DFT results

Formula, Symmetry, Method, Spin-splitting energy ΔE (VB) [meV], Conduction band spin-splitting energy [meV]
Cu2SiS3, Cmc21, r²SCAN + SOC, 21, 8